Simulation summary

Crystal	Space group	System	Method	Remark	Result
Cu₄S₄Ti	I4̄2m	-3% isotropic strain within the (001) plane	DFT (PBEsol)	-	energy relative to the unstrained structure 13.35 meV atom⁻¹; mean in-plane stress (negative in compression) -4.255 GPa
tetragonal BaTiO3	P4mm	-1% biaxial strain in the (001) plane	DFT (r2SCAN)	-	energy relative to the unstrained structure 2.433 meV atom⁻¹; mean in-plane stress (negative in compression) -2.874 GPa
calcite-type BO₃Sc	R3̄c	-1% isotropic strain within the (112̄0) plane	CHGNet 0.3.0 (machine-learned potential)	-	energy relative to the unstrained structure 1.529 meV atom⁻¹; mean in-plane stress (negative in compression) -2.390 GPa
ordered Hf₀.₅Zr₀.₅O₂	Cmmm	-2% isotropic strain within the (001) plane	SevenNet-l3i5 (machine-learned potential)	-	energy relative to the unstrained structure 10.77 meV atom⁻¹; mean in-plane stress (negative in compression) -6.722 GPa
ordered Sn₀.₅Ge₀.₂₅Si₀.₂₅O₂	Pm	-1.5% isotropic strain within the (001) plane	rigid-ion Morse (force field)	-	energy relative to the unstrained structure 5.659 meV atom⁻¹; mean in-plane stress (negative in compression) -5.905 GPa
WS2	P63/mmc	-0.5% biaxial strain in the (0001) plane	GFN1-xTB (tight binding)	-	energy relative to the unstrained structure 0.651 meV atom⁻¹; mean in-plane stress (negative in compression) -1.234 GPa
ordered Sn₀.₂₅Ge₀.₇₅S₀.₂₅Se₀.₇₅	Pm	+3.6% [010] uniaxial strain, lateral dimensions fixed	rev-vdW-DF2	-	energy relative to the unstrained structure 6.889 meV atom⁻¹; uniaxial stress σ (positive in tension) 2.556 GPa
ordered Si₀.₂₅Ge₀.₇₅	P3m1	+1.5% (0001) biaxial strain, out-of-plane dimension fixed	GFN1-xTB (tight binding)	-	energy relative to the unstrained structure 5.581 meV atom⁻¹; mean in-plane stress (negative in compression) 2.407 GPa
GeO₆Si₂	C222	+2.4% isotropic strain within the (001) plane	rigid-ion Morse (force field)	-	energy relative to the unstrained structure 6.825 meV atom⁻¹; mean in-plane stress (negative in compression) 3.038 GPa
CuZr	Cm	[100] axis strained uniaxially by +0.8%	EAM (force field)	doubtful: it relaxed to a cell whose proportions differ from the given one's by over 8%	energy relative to the unstrained structure 0.492 meV atom⁻¹; uniaxial stress σ (positive in tension) 1.087 GPa
GaGe₂SbTe₅	P3m1	-4.5% (0001) biaxial strain, out-of-plane dimension fixed	DFT-LDA	-	energy relative to the unstrained structure 44.67 meV atom⁻¹; mean in-plane stress (negative in compression) -6.667 GPa
ordered NiGe₀.₅Si₀.₅	P2₁/m	[100] axis strained uniaxially by -1.2%	CHGNet 0.3.0 (machine-learned potential)	-	energy relative to the unstrained structure 0.393 meV atom⁻¹; uniaxial stress σ (positive in tension) -0.744 GPa
ordered MoS₁.₅Se₀.₅	P3m1	-3% isotropic strain within the (0001) plane	PET-OMAD-S+D3(BJ) (machine-learned potential)	-	energy relative to the unstrained structure 28.86 meV atom⁻¹; mean in-plane stress (negative in compression) -9.492 GPa
rutile-type O₂Ru	-	+2.4% isotropic strain within the (001) plane	GFN1-xTB (tight binding)	-	energy relative to the unstrained structure 12.04 meV atom⁻¹; mean in-plane stress (negative in compression) 5.965 GPa
GeSb₂Te₄	R3̄m	+1.2% isotropic strain within the (0001) plane	DFT (PBEsol)	-	energy relative to the unstrained structure 1.777 meV atom⁻¹; mean in-plane stress (negative in compression) 0.707 GPa
ordered Cd₁.₅Mg₀.₅SnO₄	Pm	+2% (100) biaxial strain, out-of-plane dimension fixed	SevenNet-l3i5 (machine-learned potential)	-	energy relative to the unstrained structure 8.869 meV atom⁻¹; mean in-plane stress (negative in compression) 5.240 GPa